{"compound": "Mn2CrO6", "space_group": "P4_2/mnm, No. 136", "method": "r²SCAN+U", "ρ [g/cm^3]": 5.12, "E_hull (compound itself excluded from the hull) [meV atom⁻¹]": 14}
{"compound": "Cs7TlNi8Cr12O48", "space_group": "R3, No. 146", "method": "r²SCAN+U", "rigidity modulus [GPa]": 37, "modulus of elasticity [GPa]": 92}
{"compound": "PbPt4Rh3O8", "space_group": "R-3m, No. 166", "method": "r2SCAN meta-GGA", "magnetic moment [μB/atom]": 0.0}
{"compound": "molybdenum monoboride", "space_group": "P2_1/m, No. 11", "system": "(310) facet", "method": "r2SCAN meta-GGA", "surface energy σ [J/m^2]": 2.5}
{"compound": "ZnCo3S4", "space_group": "P3m1", "method": "r2SCAN meta-GGA", "compression modulus [GPa]": 74}
{"compound": "ReOs3", "space_group": "P63/mmc", "system": "(30-31) surface", "method": "r2SCAN meta-GGA", "workfunction [eV]": 5.2}
{"compound": "Ca4CrV3O12", "space_group": "P-1, No. 2", "method": "HSE06, on the structure from r²SCAN+U", "ion-clamped dielectric constant from the HSE06 hybrid functional": 6.03}
{"compound": "Cs3NaPd2C4", "space_group": "Cm", "method": "HSE06 hybrid DFT", "calculated E_g (direct) [eV]": 2.22, "calculated electronic band gap E_g with SOC included [eV]": 2.13}
{"compound": "lutetium(III) nitride", "space_group": "F-43m, No. 216", "method": "HSE06 hybrid DFT", "magnetic moment [μB/atom]": 0.0}
{"compound": "La4TiNb4O15", "space_group": "R-3c, No. 167", "method": "r2SCAN meta-GGA", "ρ [g/cm^3]": 6.28, "E_hull (compound itself excluded from the hull) [meV atom⁻¹]": 124, "cohesive energy [eV atom⁻¹]": 6.90, "N(E_F) [per eV per atom]": 0.38}
{"compound": "ZrNiBi", "space_group": "F-43m", "method": "the bands' velocities (r²SCAN, with PBEsol's spin-orbit correction)", "plasma frequency (r2SCAN, with any SOC correction) [eV]": 4.09}
{"compound": "caesium tetrabromozincate", "space_group": "Pnma, No. 62", "system": "window: 120 400", "method": "r²SCAN+rVV10", "Raman shift of the strongest line from 120 to 400 cm⁻¹ [cm⁻¹]": 181, "Raman scattering efficiency of the strongest peak in the 120–400 cm⁻¹ range [10⁻⁹ per cm and steradian]": 85.8, "Raman efficiency summed over all non-longitudinal modes between 120 and 400 cm⁻¹ [10⁻⁹ per cm and steradian]": 101.6, "peak area of the strongest Raman mode in the 120–400 cm⁻¹ region normalized to the area of the entire spectrum [%]": 29, "maximum phonon frequency ω_max at the Gamma point (no NAC) [cm⁻¹]": 231}